Relaxed structures from a DFT study of acetic acid adsorbed on β-Si3N4(10-10) with 4.5 NH2 and 4.5 NH per nm²

They can include metastable forms and reference structures, such as a clean host or a free molecule. Learned potentials proposed many of the starting structures, and made any amorphous part.

A slab (C2H34N54O2Si36), relaxed in r2SCAN+rVV10 with the first 48 atoms held:
128
Lattice="11.5584 0 0 -1.5723 11.451 0 0 0 30" pbc="T T F"
H 10.957 0.417 5
H 8.768 2.325 5
H 6.58 4.234 5
H 4.391 6.143 5
H 2.203 8.051 5
H 0.014 9.96 5
H 4.838 0.961 6.159
H 2.649 2.869 6.159
H 0.461 4.778 6.159
H 9.831 6.686 6.159
H 7.642 8.595 6.159
H 5.454 10.504 6.159
Si 10.872 0.317 6.477
Si 8.683 2.225 6.477
Si 6.495 4.134 6.477
Si 4.306 6.042 6.477
Si 2.118 7.951 6.477
Si -0.071 9.859 6.477
N 5.232 0.477 6.955
N 9.247 0.663 6.975
N 3.044 2.386 6.955
N 7.058 2.571 6.975
N 0.855 4.294 6.955
N 4.87 4.48 6.975
N 10.225 6.203 6.955
N 2.681 6.388 6.975
N 8.037 8.111 6.955
N 0.493 8.297 6.975
N 5.848 10.02 6.955
N 9.863 10.205 6.975
N 0.355 1.511 7.179
N 9.725 3.42 7.179
N 7.536 5.328 7.179
N 5.348 7.237 7.179
N 3.159 9.145 7.179
N 0.971 11.054 7.179
Si 1.998 1.187 7.629
Si -0.191 3.095 7.629
Si 9.18 5.003 7.629
Si 6.991 6.912 7.629
Si 4.803 8.82 7.629
Si 2.614 10.729 7.629
Si 6.138 1.516 7.997
Si 3.95 3.425 7.997
Si 1.761 5.333 7.997
Si -0.427 7.242 7.997
Si 8.943 9.15 7.997
Si 6.754 11.059 7.997
N 7.251 0.596 8.949
N 5.063 2.507 8.941
N 2.878 4.42 8.948
N 0.688 6.326 8.949
N 10.054 8.229 8.949
N 7.867 10.144 8.951
N 2.127 1.279 9.355
N -0.066 3.186 9.356
N 9.303 5.097 9.354
N 7.107 6.991 9.353
N 4.924 8.906 9.356
N 2.739 10.817 9.355
Si 3.234 0.349 10.303
Si 1.051 2.264 10.304
Si 10.418 4.175 10.305
Si 8.228 6.076 10.306
Si 6.045 7.985 10.306
Si 3.855 9.894 10.304
Si 7.374 0.711 10.677
Si 5.177 2.621 10.664
Si 2.997 4.54 10.677
Si 0.808 6.45 10.679
Si 10.173 8.356 10.678
Si 7.985 10.263 10.682
N 6.808 2.282 11.142
N 9.006 0.392 11.177
N 4.634 4.191 11.152
N 2.448 6.117 11.161
N 0.25 8.026 11.154
N 9.618 9.932 11.157
N 0.149 1.216 11.347
N 4.137 1.414 11.316
N 1.962 3.323 11.308
N -0.224 5.232 11.295
N 9.127 7.15 11.287
N 6.938 9.057 11.301
N 4.748 10.964 11.309
N 9.503 3.137 11.352
N 7.327 5.037 11.367
N 5.142 6.941 11.358
N 2.948 8.86 11.356
N 0.762 10.761 11.355
Si 10.09 1.575 11.842
Si 7.87 3.461 11.817
Si 5.688 5.377 11.843
Si 3.519 7.303 11.83
Si 1.322 9.194 11.84
Si -0.864 11.098 11.836
H 4.572 0.907 12.077
H 2.355 2.849 12.112
H 0.043 4.85 12.191
H 7.199 8.655 12.194
H 5.022 10.556 12.196
H 9.219 6.904 12.262
N 7.735 3.176 13.523
N 5.468 5.289 13.55
N -0.915 10.864 13.55
N 10.101 1.425 13.566
N 3.513 7.288 13.576
N 1.284 8.974 13.555
H 6.903 2.702 13.837
H 3.916 6.419 13.927
H 2.583 7.471 13.949
H 0.367 9.185 13.938
H 9.738 11.095 13.945
H 10.919 1.847 13.989
H 9.272 1.851 13.972
H 5.529 4.381 13.98
H 4.422 8.406 14.028
H 6 5.982 14.073
H 1.969 9.531 14.056
H 7.305 10.761 14.104
H -0.209 11.379 14.062
H 7.981 3.915 14.166
O 6.735 7.856 14.34
O 4.988 9.267 14.339
C 6.254 8.966 14.534
C 7.082 10.135 14.974
H 8.023 9.792 15.399
H 6.539 10.759 15.682

A slab (C2H34N54O2Si36), relaxed in r2SCAN+rVV10 with the first 48 atoms held:
128
Lattice="11.5584 0 0 -1.5723 11.451 0 0 0 30" pbc="T T F"
H 10.957 0.417 5
H 8.768 2.325 5
H 6.58 4.234 5
H 4.391 6.143 5
H 2.203 8.051 5
H 0.014 9.96 5
H 4.838 0.961 6.159
H 2.649 2.869 6.159
H 0.461 4.778 6.159
H 9.831 6.686 6.159
H 7.642 8.595 6.159
H 5.454 10.504 6.159
Si 10.872 0.317 6.477
Si 8.683 2.225 6.477
Si 6.495 4.134 6.477
Si 4.306 6.042 6.477
Si 2.118 7.951 6.477
Si -0.071 9.859 6.477
N 5.232 0.477 6.955
N 9.247 0.663 6.975
N 3.044 2.386 6.955
N 7.058 2.571 6.975
N 0.855 4.294 6.955
N 4.87 4.48 6.975
N 10.225 6.203 6.955
N 2.681 6.388 6.975
N 8.037 8.111 6.955
N 0.493 8.297 6.975
N 5.848 10.02 6.955
N 9.863 10.205 6.975
N 0.355 1.511 7.179
N 9.725 3.42 7.179
N 7.536 5.328 7.179
N 5.348 7.237 7.179
N 3.159 9.145 7.179
N 0.971 11.054 7.179
Si 1.998 1.187 7.629
Si -0.191 3.095 7.629
Si 9.18 5.003 7.629
Si 6.991 6.912 7.629
Si 4.803 8.82 7.629
Si 2.614 10.729 7.629
Si 6.138 1.516 7.997
Si 3.95 3.425 7.997
Si 1.761 5.333 7.997
Si -0.427 7.242 7.997
Si 8.943 9.15 7.997
Si 6.754 11.059 7.997
N 7.251 0.601 8.949
N 2.875 4.414 8.943
N 0.685 6.326 8.943
N 10.059 8.236 8.949
N 7.866 10.139 8.949
N 5.062 2.508 8.953
N 2.124 1.271 9.356
N -0.061 3.183 9.356
N 9.308 5.092 9.355
N 7.116 7.001 9.355
N 4.922 8.901 9.351
N 2.738 10.812 9.357
Si 3.242 0.351 10.307
Si 1.048 2.253 10.304
Si 10.418 4.165 10.304
Si 8.231 6.077 10.304
Si 6.037 7.98 10.305
Si 3.856 9.887 10.306
Si 7.365 0.716 10.68
Si 5.181 2.628 10.684
Si 2.993 4.528 10.668
Si 0.797 6.442 10.668
Si 10.174 8.356 10.678
Si 7.982 10.261 10.678
N 2.428 6.095 11.134
N 8.999 0.385 11.161
N 6.813 2.293 11.168
N 4.622 4.204 11.166
N 0.255 8.019 11.159
N 9.618 9.93 11.155
N 4.132 1.421 11.31
N 9.519 3.117 11.348
N 1.948 3.321 11.317
N 7.327 5.031 11.345
N -0.234 5.226 11.314
N 9.146 7.135 11.299
N 6.939 9.052 11.289
N 4.752 10.956 11.304
N 0.148 1.212 11.355
N 5.128 6.944 11.357
N 2.955 8.835 11.354
N 0.763 10.761 11.357
Si 10.081 1.55 11.84
Si 7.897 3.466 11.834
Si 5.706 5.379 11.841
Si 3.493 7.262 11.827
Si 1.334 9.201 11.823
Si -0.864 11.095 11.837
H 2.377 2.825 12.089
H 0.209 4.718 12.071
H 4.406 1.021 12.201
H 9.473 6.708 12.155
H 7.079 8.764 12.248
H 5.071 10.516 12.159
N 3.326 6.997 13.516
N 10.046 1.321 13.554
N 7.878 3.268 13.553
N 5.701 5.176 13.562
N 1.332 9.185 13.571
N -0.899 10.869 13.553
H 2.631 6.373 13.888
H 0.405 9.38 13.947
H 9.741 11.07 13.936
H 6.8 1.035 14.023
H 9.15 1.589 13.952
H 6.989 3.559 13.954
H 8.618 3.772 14.026
H 4.823 5.492 13.961
H 6.436 5.712 14.011
H 1.725 8.333 13.951
H 2.306 10.317 14.034
H 10.773 1.821 14.051
H -0.224 11.438 14.053
H 3.719 7.655 14.179
O 2.913 11.128 14.32
O 4.522 9.563 14.389
C 4.153 10.723 14.521
C 6.653 0.386 14.891
H 6.042 11.44 15.206
H 6.215 1.009 15.671

A slab (C2H34N54O2Si36), relaxed in r2SCAN+rVV10 with the first 48 atoms held:
128
Lattice="11.5584 0 0 -1.5723 11.451 0 0 0 30" pbc="T T F"
H 10.957 0.417 5
H 8.768 2.325 5
H 6.58 4.234 5
H 4.391 6.143 5
H 2.203 8.051 5
H 0.014 9.96 5
H 4.838 0.961 6.159
H 2.649 2.869 6.159
H 0.461 4.778 6.159
H 9.831 6.686 6.159
H 7.642 8.595 6.159
H 5.454 10.504 6.159
Si 10.872 0.317 6.477
Si 8.683 2.225 6.477
Si 6.495 4.134 6.477
Si 4.306 6.042 6.477
Si 2.118 7.951 6.477
Si -0.071 9.859 6.477
N 5.232 0.477 6.955
N 9.247 0.663 6.975
N 3.044 2.386 6.955
N 7.058 2.571 6.975
N 0.855 4.294 6.955
N 4.87 4.48 6.975
N 10.225 6.203 6.955
N 2.681 6.388 6.975
N 8.037 8.111 6.955
N 0.493 8.297 6.975
N 5.848 10.02 6.955
N 9.863 10.205 6.975
N 0.355 1.511 7.179
N 9.725 3.42 7.179
N 7.536 5.328 7.179
N 5.348 7.237 7.179
N 3.159 9.145 7.179
N 0.971 11.054 7.179
Si 1.998 1.187 7.629
Si -0.191 3.095 7.629
Si 9.18 5.003 7.629
Si 6.991 6.912 7.629
Si 4.803 8.82 7.629
Si 2.614 10.729 7.629
Si 6.138 1.516 7.997
Si 3.95 3.425 7.997
Si 1.761 5.333 7.997
Si -0.427 7.242 7.997
Si 8.943 9.15 7.997
Si 6.754 11.059 7.997
N 7.25 0.597 8.944
N 5.067 2.513 8.941
N 2.872 4.412 8.947
N 0.686 6.323 8.948
N 10.057 8.234 8.946
N 7.866 10.142 8.944
N 2.128 1.284 9.361
N -0.077 3.171 9.355
N 9.299 5.083 9.357
N 7.115 6.994 9.358
N 4.931 8.906 9.356
N 2.742 10.821 9.36
Si 3.233 0.35 10.305
Si 1.048 2.261 10.311
Si 10.42 4.165 10.309
Si 8.235 6.076 10.311
Si 6.049 7.984 10.312
Si 3.859 9.887 10.307
Si 7.385 0.733 10.666
Si 5.193 2.651 10.662
Si 2.999 4.553 10.671
Si 0.812 6.459 10.676
Si 10.181 8.367 10.673
Si 7.992 10.275 10.67
N 9.015 0.405 11.139
N 6.824 2.309 11.134
N 4.635 4.217 11.135
N 9.626 9.946 11.139
N 2.447 6.125 11.157
N 0.256 8.033 11.153
N 4.184 1.396 11.341
N 1.981 3.321 11.28
N -0.233 5.244 11.291
N 9.135 7.157 11.298
N 6.945 9.069 11.294
N 4.751 10.985 11.29
N 0.164 1.229 11.385
N 9.534 3.135 11.388
N 7.346 5.04 11.384
N 5.158 6.946 11.377
N 2.966 8.856 11.368
N 0.772 10.765 11.365
H 4.823 0.756 11.83
Si 10.091 1.556 11.857
Si 7.9 3.461 11.854
Si 5.713 5.37 11.852
Si 3.529 7.286 11.859
Si 1.337 9.193 11.857
Si -0.854 11.097 11.852
H -0.029 4.913 12.224
H 9.435 6.757 12.176
H 7.226 8.685 12.186
H 4.938 10.666 12.232
H 1.971 3.163 12.278
H 3.503 1.724 12.735
N 10.033 1.285 13.562
N 7.831 3.181 13.557
N 5.641 5.094 13.557
N 3.48 7.042 13.568
N 1.3 8.943 13.563
N -0.915 10.821 13.556
O 3.153 1.889 13.705
H 6.911 3.39 13.934
H 4.724 5.324 13.932
H 2.584 7.343 13.946
H 0.377 9.138 13.939
H 9.726 11.045 13.932
H 9.126 1.525 13.951
H 1.958 9.552 14.044
H 10.749 1.774 14.087
H 8.516 3.699 14.095
H 6.334 5.606 14.09
H 4.205 7.549 14.066
H -0.228 11.36 14.07
O 4.527 0.173 14.166
C 3.763 1.05 14.531
C 3.407 1.298 15.97
H 2.323 1.331 16.094
H 3.789 2.276 16.267
H 3.837 0.527 16.602
